First-principles data

rev-vdW-DF2//r²SCAN+rVV10 gives aniline adsorbed on hydroxylated α-Al2O3(1-102), with 4.1 terminal OH and 4.1 bridging OH per nm² (coverage 0.82 per nm², intact) (remark: not checked against measurements) a ΔE_ads (negative means binding) of -1.81 eV. RPBE//rev-vdW-DF2 predicts that CH3NC(CH3)NCH2 on Al/Ru-terminated RuAl(110) (remark: the same calculation in rev-vdW-DF2 missed its lab check) has a binding energy to the surface (negative if bound) of -1.55 eV and a reaction energy to form it from the gases CH4, NH3 and H2 of 5.24 eV. RPBE//rev-vdW-DF2 gives CH3NC(CH3)NCH2 on Co/Si-terminated CoSi2(110) (remark: the same calculation in rev-vdW-DF2 missed its lab check) a binding energy to the surface (negative if bound) of -2.04 eV and a reaction energy to form it from the gases CH4, NH3 and H2 of 4.75 eV. rev-vdW-DF2 predicts that CH3CH(CH3)OH on the (0001) surface of ruthenium precovered with 5.9 CH3 species per nm² (lateral cell area: 1.02 nm²) (remark: this method missed its lab check on clean surfaces) has a binding energy to the surface (negative if bound) of -0.59 eV and a shift in adsorption energy vs. the clean surface (positive if weaker) of 0.32 eV. rev-vdW-DF2//r²SCAN+rVV10 gives SiH2Cl2 adsorption on AlN(0001) with F coverage of three quarters relative to the top Al atoms (non-dissociative adsorption, θ = 1.00 nm⁻²) (remark: not checked against measurements; the slab has an unscreened polarization field; at best metastable, as a reacted form is lower in r2SCAN+rVV10; a bond of the surface opens) a ΔE_ads (negative means binding) of -1.24 eV. RPBE//rev-vdW-DF2 predicts that Ti(CH3)Cl3 adsorbed on Si-terminated C54-TiSi2(111) precovered with 17.6 Ti per nm² (1.36 nm² cell) (remark: the same calculation in rev-vdW-DF2 missed its lab check on clean surfaces; the program warned about an electronic state; it may split as it lands) has a binding energy to the surface (negative if bound) of -3.64 eV. r²SCAN+rVV10//rev-vdW-DF2 predicts that SiCl4 adsorbed on Si-terminated MnP-type RhSi(011) (axes b < a < c) precovered with 3.8 CH2CHCH2 per nm² (lateral cell area: 1.58 nm²) (remark: the same calculation in rev-vdW-DF2 missed its lab check on clean surfaces; the layer rearranges into a lower form than its reference) has a binding energy to the surface (negative if bound) of -0.39 eV and a shift in adsorption energy vs. the clean surface (positive if weaker) of 0.12 eV. rev-vdW-DF2 predicts that SiH3N(CH3)2 adsorbed on the mixed nickel/silicon-terminated (111) face of NiSi already covered with 8.6 CO species per square nanometer (lateral cell area: 1.16 nm²) (remark: this method missed its lab check on clean surfaces; the surface itself rearranges) has a binding energy to the surface (negative if bound) of -0.47 eV. RPBE-D3//r²SCAN+rVV10 gives SiMe3(NHSiMe3) adsorbed on bare GaAs(110) (non-dissociative adsorption, θ = 0.74 nm⁻²) (remark: the same calculation in r2SCAN+rVV10 missed its lab check) a ΔE_ads (negative means binding) of -0.65 eV. r²SCAN+rVV10 gives SiH2Cl2 on fluorinated MgO(111) exposing 13.1 bridging F per 100 Å² (non-dissociative adsorption, θ = 1.09 nm⁻²) (remark: not checked against measurements) a ΔE_ads (negative means binding) of -0.28 eV. HSE06-D3//r²SCAN+rVV10 predicts that SiMe3Cl adsorbed on bare tetragonal SrTiO3(001), SrO-ended (coverage 0.83 per nm², intact) (remark: not checked against measurements; the real surface's reconstruction is left out; at best metastable, as a reacted form is lower in r2SCAN+rVV10) has a ΔE_ads (negative means binding) of -0.90 eV. ωB97M-V//r²SCAN+rVV10 gives SiH2I2 on the bare (110) surface of rutile TiO2 (non-dissociative adsorption, θ = 0.87 nm⁻²) (remark: not checked against measurements; depends on the slab's thickness; at best metastable, as a reacted form is lower in r2SCAN+rVV10) a ΔE_ads (negative means binding) of -1.01 eV.